Formula & Space group & Method & Remark & Result \\
\hline
spinel MgSc2Se4 & Fd-3m & r2SCAN+rVV10 & - & smallest vertical gap to the next band up among states near the conduction band edge 0.19 eV; lightest principal electron mass 0.57 m_0; m*_e along the heaviest axis 0.57 m_0; magnitude of the exchange splitting of the conduction band edge 0.00 eV; energy separation to the next conduction band at the CBM 0.21 eV; minimum splitting between the top two valence bands near the VBM 0.00 eV \\
ordered Cd₀.₇₅Zn₀.₂₅Se & P4̄3m & r2SCAN+rVV10 & - & smallest vertical gap to the next band up among states near the conduction band edge 2.15 eV; lightest principal electron mass 0.11 m_0; m*_e along the heaviest axis 0.11 m_0; magnitude of the exchange splitting of the conduction band edge 0.00 eV; energy separation to the next conduction band at the CBM 2.23 eV; minimum splitting between the top two valence bands near the VBM 0.00 eV \\
Gd2Mo3O12 & C2/c & r2SCAN+U+rVV10 & - & smallest vertical gap to the next band up among states near the conduction band edge 0.00 eV; lightest principal electron mass 1.64 m_0; m*_e along the heaviest axis 6.10 m_0; magnitude of the exchange splitting of the conduction band edge 0.06 eV; energy separation to the next conduction band at the CBM 0.11 eV; minimum splitting between the top two valence bands near the VBM 0.00 eV \\
BiScS3 & R3c & r2SCAN+rVV10 & - & smallest vertical gap to the next band up among states near the conduction band edge 0.00 eV; lightest principal electron mass 0.55 m_0; m*_e along the heaviest axis 1.66 m_0; magnitude of the exchange splitting of the conduction band edge 0.00 eV; energy separation to the next conduction band at the CBM 0.16 eV; minimum splitting between the top two valence bands near the VBM 0.23 eV \\
LiAlGeSe₄ & I4̄ & r2SCAN+rVV10 & - & smallest vertical gap to the next band up among states near the conduction band edge 1.23 eV; lightest principal electron mass 0.47 m_0; m*_e along the heaviest axis 0.61 m_0; magnitude of the exchange splitting of the conduction band edge 0.00 eV; energy separation to the next conduction band at the CBM 1.28 eV; minimum splitting between the top two valence bands near the VBM 0.00 eV \\
ordered Mg₀.₅Cd₀.₅Se & Pna2₁ & r2SCAN+rVV10 & - & smallest vertical gap to the next band up among states near the conduction band edge 1.18 eV; lightest principal electron mass 0.18 m_0; m*_e along the heaviest axis 0.20 m_0; magnitude of the exchange splitting of the conduction band edge 0.00 eV; energy separation to the next conduction band at the CBM 1.28 eV; minimum splitting between the top two valence bands near the VBM 0.00 eV \\
BiGa2S4 & P4/nnc & r2SCAN+rVV10 & - & smallest vertical gap to the next band up among states near the conduction band edge 0.00 eV; lightest principal electron mass 1.88 m_0; m*_e along the heaviest axis 3.68 m_0; magnitude of the exchange splitting of the conduction band edge 0.00 eV; energy separation to the next conduction band at the CBM 0.15 eV; minimum splitting between the top two valence bands near the VBM 0.00 eV \\
SiTeS & P21/c & r2SCAN+rVV10 & - & smallest vertical gap to the next band up among states near the conduction band edge 0.00 eV; lightest principal electron mass 0.42 m_0; m*_e along the heaviest axis 3.04 m_0; magnitude of the exchange splitting of the conduction band edge 0.00 eV; energy separation to the next conduction band at the CBM 0.04 eV; minimum splitting between the top two valence bands near the VBM 0.00 eV \\
InPS₄ & I4̄ & r2SCAN+rVV10 & - & smallest vertical gap to the next band up among states near the conduction band edge 0.38 eV; lightest principal electron mass 0.79 m_0; m*_e along the heaviest axis 0.88 m_0; magnitude of the exchange splitting of the conduction band edge 0.00 eV; energy separation to the next conduction band at the CBM 0.51 eV; minimum splitting between the top two valence bands near the VBM 0.42 eV \\
Cd3ZnS4 & P-43m & r2SCAN+rVV10 & - & smallest vertical gap to the next band up among states near the conduction band edge 1.99 eV; lightest principal electron mass 0.17 m_0; m*_e along the heaviest axis 0.17 m_0; magnitude of the exchange splitting of the conduction band edge 0.00 eV; energy separation to the next conduction band at the CBM 2.07 eV; minimum splitting between the top two valence bands near the VBM 0.00 eV \\
BaInAlSe4 & P4/nbm & r2SCAN+rVV10 & - & smallest vertical gap to the next band up among states near the conduction band edge 1.93 eV; lightest principal electron mass 0.20 m_0; m*_e along the heaviest axis 0.41 m_0; magnitude of the exchange splitting of the conduction band edge 0.00 eV; energy separation to the next conduction band at the CBM 2.13 eV; minimum splitting between the top two valence bands near the VBM 0.00 eV \\
ZnSiF6 & R-3 & r2SCAN+rVV10 & or more & smallest vertical gap to the next band up among states near the conduction band edge 5.00 eV; energy separation to the next conduction band at the CBM 5.00 eV \\
orthorhombic perovskite terbium orthoferrite & - & r2SCAN+U+rVV10 & - & smallest vertical gap to the next band up among states near the conduction band edge 0.01 eV; lightest principal electron mass 2.00 m_0; m*_e along the heaviest axis 6.43 m_0; magnitude of the exchange splitting of the conduction band edge 0.00 eV; energy separation to the next conduction band at the CBM 0.13 eV; minimum splitting between the top two valence bands near the VBM 0.00 eV \\
lithium azide & C2/m & r2SCAN+rVV10 & - & smallest vertical gap to the next band up among states near the conduction band edge 0.80 eV; lightest principal electron mass 0.59 m_0; m*_e along the heaviest axis 6.51 m_0; magnitude of the exchange splitting of the conduction band edge 0.00 eV; energy separation to the next conduction band at the CBM 2.28 eV; minimum splitting between the top two valence bands near the VBM 0.16 eV \\